DFT results

Calculations on Sc$_2$MgZr$_5$ (space group Amm2) with r2SCAN yield a magnetization M of 0.13 μB per atom.
With r2SCAN, we obtain for Ag$_6$Mo$_{10}$O$_{33}$ (space group P$\bar{1}$) an elastic stiffness C24 of -3.0 GPa, an elastic stiffness C25 of -0.2 GPa, an elastic stiffness C26 of -2.2 GPa, an elastic stiffness C34 of 0.7 GPa, an elastic stiffness C35 of -2.3 GPa and an elastic stiffness C36 of 4.9 GPa.
With r2SCAN, we obtain for AgAuSe2 (space group P21/c) an elastic stiffness C44 of 18.2 GPa, an elastic stiffness C55 of 21.1 GPa, an elastic stiffness C66 of 24.9 GPa, an elastic stiffness C15 of -6.5 GPa, an elastic stiffness C25 of 1.4 GPa and an elastic stiffness C35 of -16.5 GPa.
With r2SCAN+U, we obtain for NaZnFe$_2$(PO$_4$)$_3$ (space group P2$_1$2$_1$2$_1$) a m*$_h$,a of 13 m_e, a hole effective mass along the b axis of 18 m_e and a hole effective mass along the c axis of 35 m_e.